Task: estimate the r2SCAN+rVV10//rev-vdW-DF2 result for the reaction AlBr2* → AlBr* + Br* on Al-terminated Al3Ti(110) (remark: the same calculation in rev-vdW-DF2 missed its lab check).
Answer: activation energy (E_a) relative to the adsorbed reactant state 0.35 eV

Task: estimate the DLPNO-CCSD(T)/CBS//B3LYP-D4 plus ωB97M-V/SMD solvation result for OH⁻-induced Si–Si cleavage of Si(OH)3-SiH2OH in water (cluster model for Si) (3 further explicit waters, etchant at 1 mol/L, associative path) (remark: this method missed its lab check; the change with temperature is unreliable).
Answer: log10 k (Eyring, per bond, k in s⁻¹, 80 °C, 1 M etchant) 5.4

Task: estimate the PBEsol ΔSCF on r2SCAN+rVV10 geometries result for a surface Hf atom (bonded to 6 O, and to Si of the adsorbate; 1.3 Å below the adsorbate-free surface's top heavy atom) beside reacted Si2H6 (split into SiH3 (on O) and SiH3 (on Hf)) on HfO2(-111) (monoclinic, clean surface) (coverage 0.76 per nm²) (remark: its lab check passed, but had no case like this; its calibration, in a metal, may not carry over; other products may be lower; less sure for a transition metal in a compound).
Answer: Hf 4f7/2 XPS peak position on a binding-energy scale zeroed at the adsorbate-free surface's vacuum level and calibrated with one measured line 21.03 eV

Task: estimate the r²SCAN result for an In atom (bonded to 4 O at 1.97 to 2.10 Å) in non-crystalline In-Ga oxide of metal composition In:Ga = 3:1 (defect-free, quenched sample 4) (remark: such values missed their lab check, which had only other elements; a learned potential made the glass).
Answer: quadrupole coupling constant C_Q of ¹¹⁵In -302 MHz and EFG tensor asymmetry 0.71

Q: What does r2SCAN+rVV10 give for polar orthorhombic (space group No. 29) Hf0.5Zr0.5O2 with Ge on 6.25% of cation sites and uncompensated V_O on 1.56% of the O sublattice (stress-free, one quasi-random Hf15Zr15Ge2O63 cell, uniform polarization reversal with the polar and spacer layers swapping roles) (remark: not checked against measurements; another path to the same state is lower)?
A: The barrier height for polarization switching is 81.1 meV per formula unit.

Q: What does r2SCAN+rVV10 give for Zn lattice-matched in-plane to an Rh(110) substrate (1 monolayer) (remark: the slab's magnetism may be an artefact)?
A: The work function Φ is 4.31 eV, the shortest distance between the first layer and substrate Rh atoms is 2.57 angstrom, the q_Bader per atom (first layer) is 0.30 e and the unsigned Hirshfeld spin moment per atom in the outermost layer is 0.00 μB.

Q: What does transition-state theory on optB88-vdW//r2SCAN+rVV10 give for the reaction imidazole → N2C3H3* + H* (by N-H scission, with the H going to the surface's N) on bare TiN(100) (1.16 nm² cell, gas at 10 Pa) (remark: r2SCAN+rVV10 missed its lab check on sticking probabilities; its electronic state is in doubt; with estimated vibrations)?
A: The base-10 logarithm of the unimolecular rate constant from the adsorbed state in s⁻¹ at 250 °C is 5.1.

Task: estimate the r²SCAN result for an ordered alloy with B on 1 of 16 Ge sites in Ge [Fd-3m] (neutral Ge15B cell of symmetry F-43m, in tension along [111], other stresses relaxed) (remark: not checked against measurements; earlier instabilities weren't tested).
Answer: theoretical tensile strength, taken at the first true-stress peak 14.6 GPa, ε_eng at peak tensile stress 15 % and solute-induced relative change in the host's ideal strength in tension 0.4 %